m-HfO<sub>2</sub>, N<sub>i</sub>–Ti<sub>Hf</sub>, charge +2, spin 1/2, about C1 symmetry, nucleus: Hf with 7 O at 2.03 to 2.43 Å, 3.23 Å from the atom with the most spin | DD-PBE0 on HSE06 geometries | atomic spin population (Voronoi partitioning) 0.008 electrons